Simulation summary

Formula  Case  Theory  Remark  Result
a-SiO$_2$ with 2.1 OSiMe3/nm² and 2.1 OH/nm²  C atom (in C4H8O; bonded to 2 H and 2 C; one of 2 alike) of reacted butanal (turned into C5H11O (with CH3 from the slab, on Si)), coverage 0.69 per nm²  HSE06 ΔSCF on r2SCAN+rVV10 geometries  not checked against measurements; one small patch, and a learned potential made the glass; the surface is metastable, as it has a lower form; other products may be lower  core-level C 1s binding-energy shift (relative to C bonded to 2 H and 2 C in gaseous butanal, a mean over 2 such atoms) -1.70 eV
OH/H-terminated Si(100)-(2×1) (one of each per dimer, all OH on the same side of the dimer row)  C atom (in a molecule with no bond to the surface; bonded to 2 O and C) of intact adsorbed EtCOOH, coverage 0.85 per nm²  PBEsol ΔSCF on r2SCAN+rVV10 geometries  not checked against measurements; the surface is metastable, as it has a lower form; at best metastable, as a reacted form is lower; less sure, as electrons probably drifted into a level that the hole pulls down  carbon 1s core-level binding-energy shift relative to C bonded to 2 O and C in propanoic acid vapour -1.53 eV
surface-hydroxylated m-HfO$_2$($\bar{1}$11) (2.3 OH_t and 2.3 OH_br per nm²)  C atom (bonded to 3 H and N) of intact adsorbed HNEtMe, coverage 0.76 per nm²  PBEsol ΔSCF on r2SCAN+rVV10 geometries  not checked against measurements  core-level C 1s binding-energy shift (relative to C bonded to 3 H and N in gaseous HNEtMe) -0.80 eV
pristine p(2×2)-reconstructed Ge(100) with buckled dimers  C atom (bonded to 2 C and F; one of 2 alike) of intact adsorbed hexafluorobutadiene, coverage 0.78 per nm²  HSE06 ΔSCF on r2SCAN+rVV10 geometries  not checked against measurements; less sure, as electrons probably drifted into a level that the hole pulls down  ΔBE(C 1s) vs. gas-phase C$_4$F$_6$ C bonded to 2 C and F -2.63 eV
($\bar{1}$11)-oriented monoclinic ZrO$_2$ after surface hydroxylation (4.5 × 10¹⁴ OH/cm² in bridging sites)  C atom (bonded to 2 H and 2 C; one of 2 alike) of intact adsorbed BuPO3H2, coverage 0.75 per nm²  PBEsol ΔSCF on r2SCAN+rVV10 geometries  not checked against measurements; at best metastable, as a reacted form is lower  core-level C 1s binding-energy shift (relative to C bonded to 2 H and 2 C in gaseous BuPO3H2, a mean over 2 such atoms) -0.66 eV
SiO$_2$/4H-SiC stack with (0001) and (000-1) interfaces  C atom (bonded to 1 C at 1.52 Å and 3 Si at 1.97 to 1.98 Å; 1.6 Å from the defect's centre; 5.9 Å into the 4H-SiC from the interface at the C face (000-1) of 4H-SiC) at a Si vacancy (charge +2; 6.4 Å into the 4H-SiC from the interface at the C face (000-1) of 4H-SiC) in a stack  HSE06 ΔSCF  atoms' shifts narrowly missed their lab check; one small model of the interface; atoms move off their sites  ΔBE (C 1s, same atom, with defect minus without) 1.86 eV
α-alumina  complex formed by C substituting for O and Ga substituting for Al (C$_{O}$–Ga$_{Al}$), charge +2, atom: C with 2 O at 1.52 to 1.56 Å, 1 Ga at 1.98 Å and 2 Al at 2.05 to 2.13 Å, part of the defect  HSE06 ΔSCF on r2SCAN geometries  such values missed their lab check  C 1s core-level binding energy shift relative to substitutional C on the Al site in charge state +1 -5.04 eV
bare Ir(111) slab  C atom (bonded to 2 H, N and C; one of 4 alike) of intact adsorbed SiH2(NEt2)2, coverage 0.63 per nm²  r2SCAN ΔSCF on r2SCAN+rVV10 geometries  not checked against measurements; at best metastable, as a reacted form is lower  core-level C 1s binding-energy shift (relative to C bonded to 2 H, N and C in gaseous SiH2(NEt2)2, after adding the adsorbate-free surface's work function) -0.68 eV; initial-state part of the C 1s shift (relative to C bonded to 2 H, N and C in gaseous SiH2(NEt2)2, after adding the adsorbate-free surface's work function) 1.59 eV; final-state (screening) part of the C 1s shift (relative to C bonded to 2 H, N and C in gaseous SiH2(NEt2)2, after adding the adsorbate-free surface's work function) -2.27 eV
clean rutile TiO$_2$(110) surface  C atom (in C3H9Si; bonded to 3 H and Si; C-Si 1.88 Å) of reacted SiMe3Cl (split into C3H9Si (on O) and Cl (on Ti)), coverage 0.87 per nm²  r2SCAN ΔSCF on r2SCAN+rVV10 geometries  not checked against measurements; other products may be lower  ΔE$_B$(C 1s) relative to C bound to one Si and 3 H in gaseous (CH3)3SiCl -0.61 eV; initial-state contribution to the C 1s core-level binding-energy shift relative to C bonded to 3 H and Si in gaseous SiMe3Cl 0.70 eV; ΔE$_{FS}$, final-state part of the C 1s CLS referenced to C bound to 3 H and Si in gaseous (CH3)3SiCl -1.31 eV
Si0.5Ge0.5(100), with OH on each dimer's Si and H on its Ge, on alternate sides of the row  C atom (in C5H2F6O2; bonded to O and 2 C, and to Ge of the surface) of reacted hexafluoroacetylacetone (enol) (inserted into a surface Ge-Si bond), coverage 0.82 per nm²  PBEsol ΔSCF on r2SCAN+rVV10 geometries  not checked against measurements; one random arrangement of the alloy; other products may be lower  C 1s core-level shift (CLS) with respect to the C atom of the free Hhfac molecule that is bonded to O and 2 C and lies 1.23, 1.43 and 1.54 Å from its heavy neighbours -3.20 eV
(2×2)-O_hcp/Ru(0001) at θ_O = 0.25  C atom (bonded to 3 H and C, and to Ru of the surface) of intact adsorbed Mo(NtBu)2(NMe2)2, coverage 0.57 per nm²  r2SCAN ΔSCF on r2SCAN+rVV10 geometries  not checked against measurements  core-level C 1s binding-energy shift (relative to C bonded to 3 H and C in gaseous Mo(NtBu)2(NMe2)2, after adding the adsorbate-free surface's work function) -0.42 eV; initial-state part of the C 1s shift (relative to C bonded to 3 H and C in gaseous Mo(NtBu)2(NMe2)2, after adding the adsorbate-free surface's work function) 1.94 eV; final-state (screening) part of the C 1s shift (relative to C bonded to 3 H and C in gaseous Mo(NtBu)2(NMe2)2, after adding the adsorbate-free surface's work function) -2.36 eV
β-Si3N4(0001) with 6.0 NH2 and 6.0 NH per nm²  C atom (in a molecule with no bond to the surface; bonded to 2 C and 2 Co) of intact adsorbed dicobalt hexacarbonyl tert-butylacetylene, coverage 0.67 per nm²  r2SCAN ΔSCF on r2SCAN+rVV10 geometries  not checked against measurements; less sure, as electrons probably drifted into a level that the hole pulls down  core-level C 1s binding-energy shift (relative to C bonded to 2 C and 2 Co in gaseous CCTBA) -0.97 eV; final-state (screening) part of the C 1s shift (relative to C bonded to 2 C and 2 Co in gaseous CCTBA) -0.72 eV
bare cubic TaN(100), distorted  C atom (bonded to H, O and 2 C; one of 4 alike) of intact adsorbed Ti(OiPr)4, coverage 0.65 per nm²  PBEsol ΔSCF on r2SCAN+rVV10 geometries  not checked against measurements; the thin slab distorts; the surface is metastable, as it has a lower form; the slab is probably too thin, so it may be 0.4 eV off; the hole is probably overscreened in this small cell  core-level C 1s binding-energy shift (relative to C bonded to H, O and 2 C in gaseous Ti(OiPr)4, after adding the adsorbate-free surface's work function) -1.05 eV
AlN(0001) with 75% F coverage relative to the top-layer Al sites  C atom (bonded to 3 H and C) of intact adsorbed EtSH, coverage 1.00 per nm²  r2SCAN ΔSCF on r2SCAN+rVV10 geometries  not checked against measurements; the slab has an unscreened polarization field; a bond of the surface opens  C 1s XPS chemical shift from C bound to 3 H and one C in gas-phase CH3CH2SH 0.53 eV; initial-state part of the C 1s shift (relative to C bonded to 3 H and C in gaseous EtSH) 2.13 eV; final-state (screening) part of the C 1s shift (relative to C bonded to 3 H and C in gaseous EtSH) -1.60 eV
bare Mo(110)  C atom (bonded to 2 H and 2 C; C-C 1.52 to 1.53 Å) of intact adsorbed BuPO3H2, coverage 0.65 per nm²  PBEsol ΔSCF on r2SCAN+rVV10 geometries  not checked against measurements  core-level C 1s binding-energy shift (relative to C bonded to 2 H and 2 C in gaseous BuPO3H2, 1.52 and 1.52 Å from its heavy neighbours, after adding the adsorbate-free surface's work function) -1.15 eV
4H-silicon carbide  complex formed by antisite C on the Si sublattice and antisite C on the Si sublattice (C$_{Si}$–C$_{Si}$), 4H polytype, charge +2, on the Si site with 4 C at 1.88 to 1.89 Å, atom: C with 4 C at 1.49 to 1.85 Å, part of the defect  PBEsol ΔSCF on r2SCAN geometries  such values missed their lab check  C 1s core-level binding energy shift relative to the average over C sites in the perfect crystal 4.13 eV
gaseous 2-butyne  C atom (bonded to 2 C; one of 2 alike), isolated molecule  all-electron r2SCAN ΔSCF on r2SCAN+rVV10 geometries  -  C 1s chemical shift referenced to the carbon atom bonded to 4 H in the free CH$_4$ molecule -0.75 eV